Task: estimate the r2SCAN+rVV10 with HSE06 band edges result for rhombohedral MoS2(0001) grown on CdBr2(0001) [4H polytype].
Answer: barrier height for holes going from MoS2 to CdBr2 2.37 eV and barrier height for electrons going from CdBr2 to MoS2 -0.11 eV

Q: What does dielectric-dependent PBE0 give for an In2AsP channel with an a-Lu2O3 dielectric (remark: a learned potential made the glass; this method failed its lab check)?
A: The calculated dielectric film band gap (Eg) is 5.494 eV.

Q: What does r2SCAN give for HfRh3 on ZnO(000-1)?
A: The γ_int is -0.65 J/m^2.

Task: estimate the HSE06 with r2SCAN's spin-orbit shift result for monolayer SnS2 stacked on monolayer Mo0.75W0.25S2.
Answer: calculated Eg(Mo0.75W0.25S2) 2.064 eV and calculated Eg(SnS2) 2.457 eV

Task: estimate the r2SCAN with HSE06 band edges result for the interface between Nb and InAs(100) (remark: this method failed a lab check: a barrier's change between two contacts on one III–V crystal; this method failed a lab check: a barrier's change between two nitrides or other such compounds on Si or Ge).
Answer: Ec − EF at the interface -0.44 eV and EF − Ev at the interface 0.69 eV

Task: estimate the r2SCAN+rVV10 result for the Mg2Si(110)/NiBr2(0001) interface.
Answer: ideal work of separation 0.29 J/m^2, shortest interatomic distance across the interface 3.24 Å and interface dipole -0.77 eV

Q: What does r2SCAN+rVV10 with dielectric-dependent hybrid r2SCAN band edges give for Ga2AsP(100) [zincblende (110)] grown on ZnGeP2(110) (remark: not checked against measurements)?
A: The barrier height for holes going from Ga2AsP to ZnGeP2 is 0.16 eV and the barrier height for electrons going from ZnGeP2 to Ga2AsP is 0.13 eV.

Q: What does r2SCAN+rVV10 with HSE06 band edges give for Li2S(110) grown on ZnSnAs2(110)?
A: The barrier height for holes going from Li2S to ZnSnAs2 is -2.43 eV and the barrier height for electrons going from ZnSnAs2 to Li2S is 1.25 eV.

Q: What does r2SCAN with HSE06 band edges give for an Ir3Ru gate electrode on a-Al2O3 (remark: a learned potential made the glass; doubtful)?
A: The EF − Ev at the interface is 3.373 eV.

Q: What does r2SCAN+rVV10 give for the LaCuOSe(100)/CaPtO3(010) interface?
A: The shortest interatomic distance across the interface is 2.23 Å and the interface dipole is 3.19 eV.

Q: What does a dielectric-dependent hybrid + SOC give for the LaGaO3/Y0.5Bi0.5Al0.25Sc0.75O3 heterojunction (substrate: Y0.5Bi0.5Al0.25Sc0.75O3(001)) (remark: this method failed a lab check: barrier for electrons)?
A: The barrier height for electrons going from LaGaO3 to Y0.5Bi0.5Al0.25Sc0.75O3 is -0.510 eV.

Q: What does r2SCAN+rVV10 give for the KPrO2(10-14)/FeSi(110) interface?
A: The ideal work of separation is 1.04 J/m^2, the shortest interatomic distance across the interface is 1.66 Å and the interface dipole is -2.79 eV.

Q: What does r2SCAN+rVV10 with HSE06 band edges give for the monolayer MoSSe (Se side down)/As(01-12) interface (remark: this method failed a lab check: a barrier's change between two contacts, against spectra)?
A: The Ec − EF at the interface is 0.82 eV and the EF − Ev at the interface is 1.127 eV.

Task: estimate the r2SCAN+rVV10 result for the Nb(110)/CoSi2(111) interface.
Answer: ideal work of separation 4.13 J/m^2, shortest interatomic distance across the interface 2.46 Å and contact potential difference Φ(Nb) − Φ(CoSi2) -0.53 eV

Q: What does r2SCAN+rVV10 give for the LiTl(110)/Ag2GeO3(001) interface?
A: The shortest interatomic distance across the interface is 1.83 Å and the interface dipole is -2.19 eV.

Task: estimate the r2SCAN result for amorphous P0.8La0.2O2.3 on GaN (remark: a learned potential made the glass).
Answer: density ρ of the insulating film 2.716 g/cm³ and electronic dielectric constant of the gate insulator 2.275

Task: estimate the r2SCAN+rVV10 with HSE06 band edges result for Au(001) on Nb2O5(110).
Answer: Ec − EF at the interface 1.85 eV

Task: estimate the r2SCAN result for the interface between Cr3Si and 4H-SiC(000-1).
Answer: γ_int 2.67 J/m^2

Task: estimate the HSE06 + SOC result for the ZnS0.625Te0.375/In0.0625Al0.125Ga0.8125As heterojunction (substrate: Ge(110)).
Answer: barrier height for holes going from ZnS0.625Te0.375 to In0.0625Al0.125Ga0.8125As -0.552 eV, calculated Eg(ZnS0.625Te0.375) 1.989 eV and calculated Eg(In0.0625Al0.125Ga0.8125As) 1.371 eV

Task: estimate the r2SCAN with HSE06 band edges result for NbC on GaSb(110) (remark: this method failed a lab check: a barrier's change between two contacts on one III–V crystal; this method failed a lab check: a barrier's change between two nitrides or other such compounds on Si or Ge).
Answer: Ec − EF at the interface 0.13 eV and EF − Ev at the interface 0.40 eV

Q: What does r2SCAN+rVV10 give for the NbB(111)/hexagonal Si3N4(10-10) interface (remark: this method failed a lab check: work of separation)?
A: The ideal work of separation is 3.10 J/m^2.

Task: estimate the r2SCAN result for Co3Mn on amorphous HfO2 (remark: a learned potential made the glass; this method failed a lab check: effective work function on HfO₂).
Answer: effective work function 4.272 eV

Q: What does r2SCAN+rVV10 give for the Ti3Al(0001)/InF3(01-12) interface (remark: this method failed a lab check: work of separation)?
A: The ideal work of separation is 2.92 J/m^2.

Q: What does r2SCAN+rVV10 with HSE06 band edges give for monolayer WSSe (Se side down) on Sb(0001) (remark: this method failed a lab check: a barrier's change between two contacts, against spectra)?
A: The Ec − EF at the interface is 0.791 eV and the EF − Ev at the interface is 1.139 eV.